a-InGaZnO (In:Ga:Zn = 2:2:1), O atom (bonded to 1 In, 2 Ga and 1 Zn at 1.85 to 2.45 Å), undefected host, quenched structure no. 3 / LAK on r2SCAN geometries (remark: such values missed their lab check; a learned potential made the glass; the sign means little, as η is near 1) / quadrupole coupling C_Q of ¹⁷O -2.62 MHz
In-Zn-O in the amorphous phase (In:Zn at. ratio 1:3), O atom (bonded to 2 In and 2 Zn at 2.00 to 2.34 Å), undefected host, quenched structure no. 4 / r2SCAN (remark: such values missed their lab check; a learned potential made the glass) / quadrupole coupling C_Q of ¹⁷O -1.56 MHz / field-gradient asymmetry η 0.57
a-InGaZnO (In:Ga:Zn = 1:3:2), O atom (bonded to 1 Ga and 2 Zn; 2.65 Å from the defect) at interstitial H (charge -1; as H on metal; nearest metals Ga at 1.6 Å, Ga at 2.5 Å, Zn at 2.8 Å, Zn at 2.9 Å and Zn at 3.4 Å) / HSE06 on r2SCAN geometries (remark: such values missed their lab check; a learned potential made the glass; usually not the lowest form at this charge; includes a lasting rearrangement of the glass) / quadrupole coupling C_Q of ¹⁷O 4.49 MHz
a-InGaZnO (In:Ga:Zn = 1:1:2), O atom (bonded to 2 Ga and 2 Zn at 1.87 to 2.03 Å), undefected host, quenched structure no. 1 / LAK on r2SCAN geometries (remark: such values missed their lab check; a learned potential made the glass) / quadrupole coupling C_Q of ¹⁷O 3.15 MHz